Computed values

## AlPdIrSc in F-43m
r2SCAN results
formation energy per atom: -1.00 eV/atom